DFT results

- a-Ti₀.₅₅Si₀.₂N₀.₂₅: DFT (r2SCAN) (remark: a learned potential made the glass) specific heat capacity in the harmonic approximation at 100 K 0.233 J/g·K, specific heat capacity in the harmonic approximation at 150 K 0.370 J/g·K, specific heat capacity in the harmonic approximation at 200 K 0.465 J/g·K, specific heat capacity in the harmonic approximation at 250 K 0.528 J/g·K, specific heat capacity in the harmonic approximation at 300 K 0.571 J/g·K, specific heat capacity in the harmonic approximation at 400 K 0.621 J/g·K
- amorphous Zr47Hf29Y19Ti5 oxide: DFT (r2SCAN) (remark: a learned potential made the glass) static dielectric constant ε0 22.332